Simulation summary

PBEsol run on MAX-phase Ti2CGe, -1.5% uniaxial strain along [0001] finished: cell volume per atom = 12.9 Å^3/atom